Task: estimate the HSE06 hybrid DFT result for Ta_i in monoclinic arsenic tritelluride (remark: this charge state isn't settled).
Answer: dNN(Ta–Te) at q = +5 2.61 Å, dNN(Ta–Te) at q = +3 2.54 Å and dNN(Ta–As) at q = 0 2.66 Å

Task: estimate the DD-RSH-CAM result for Ta_Sb in rhombohedral antimony(III) telluride.
Answer: dNN(Ta–Te) at q = +2 2.79 Å, off-centre displacement of the Ta atom at charge +2 0.22 Å, dNN(Ta–Te) at q = +1 2.80 Å and off-centre displacement of the Ta atom at charge +1 0.20 Å